Simulation summary

Compound; Symmetry; System; Functional; Result
SrAl2Te4; No. 125; at 300 K; r²SCAN+rVV10; "phononic part of the thermal conductivity for heat flow along the crystallographic a axis 1.5 W/(m·K); b-axis lattice thermal conductivity 1.5 W/(m·K); κ_lat (c axis) 3.2 W/(m·K)"
Ca3SnSe4; No. 123; at 300 K; r²SCAN+rVV10; "phononic part of the thermal conductivity for heat flow along the crystallographic a axis 5.2 W/(m·K); b-axis lattice thermal conductivity 5.2 W/(m·K); κ_lat (c axis) 2.5 W/(m·K)"
BaSrCuO3; No. 12; at 600 K; DFT-r2SCAN; "lattice thermal conductivity 2.8 W/(m·K); isotopically pure lattice thermal conductivity 2.8 W/(m·K); lattice thermal conductivity of a polycrystal with 100 nm grains 2.1 W/(m·K); phonon thermal diffusivity Dph 1.1 mm²/s; volumetric specific heat at constant volume 2.54 MJ/(m³ K); heat-capacity-weighted phonon–phonon linewidth in per cent of frequency 6.1"
BaGaAlSe4; No. 125; at 300 K; r²SCAN+rVV10; "lattice thermal conductivity 2.8 W/(m·K); isotopically pure lattice thermal conductivity 2.8 W/(m·K); lattice thermal conductivity of a polycrystal with 100 nm grains 2.0 W/(m·K); phonon thermal diffusivity Dph 2.0 mm²/s; volumetric specific heat at constant volume 1.36 MJ/(m³ K); heat-capacity-weighted phonon–phonon linewidth in per cent of frequency 1.3"
Ba2Ni3F10; C2/m; at 300 K; r²SCAN+U; "lattice thermal conductivity 1.5 W/(m·K); isotopically pure lattice thermal conductivity 1.5 W/(m·K); lattice thermal conductivity of a polycrystal with 100 nm grains 1.3 W/(m·K); phonon thermal diffusivity Dph 0.55 mm²/s; volumetric specific heat at constant volume 2.71 MJ/(m³ K); heat-capacity-weighted phonon–phonon linewidth in per cent of frequency 4.4"
Ba2MnSe3; No. 62; at 300 K; r²SCAN+rVV10; "phononic part of the thermal conductivity for heat flow along the crystallographic a axis 1.6 W/(m·K); b-axis lattice thermal conductivity 2.6 W/(m·K); κ_lat (c axis) 1.4 W/(m·K)"
thorium titanate (ThTi2O6); No. 15; at 600 K; DFT-r2SCAN; "lattice thermal conductivity 2.5 W/(m·K); isotopically pure lattice thermal conductivity 2.5 W/(m·K); lattice thermal conductivity of a polycrystal with 100 nm grains 2.2 W/(m·K); phonon thermal diffusivity Dph 0.79 mm²/s; volumetric specific heat at constant volume 3.15 MJ/(m³ K); heat-capacity-weighted phonon–phonon linewidth in per cent of frequency 6.8"
NaAcPo2; No. 166; at 300 K; r²SCAN+rVV10; "phononic part of the thermal conductivity for heat flow along the crystallographic a axis 1.6 W/(m·K); b-axis lattice thermal conductivity 1.6 W/(m·K); κ_lat (c axis) 0.82 W/(m·K)"